First-principles data

compound; system; functional; remark; initial-state chemical shift of the Zn 1s binding energy from its mean in the defect-free film [eV]; initial-state Zn 1s core-level binding energy shift relative to the same atom in the defect-free structure [eV]
InGaZnO4 in a low-density amorphous state at 5.53 g/cm³; "Zn atom (bonded to 5 O; to 4 O without the defect; 3.99 Å from the defect) at an O vacancy (charge 0; the missing O was bonded to 3 In and 1 Ga; nearest metals In at 2.2 Å, Ga at 2.2 Å, In at 2.4 Å, In at 2.8 Å and In at 3.0 Å)"; r²SCAN; "not checked against measurements; a learned potential made the glass; with the core hole its sign may differ"; -0.19; -0.04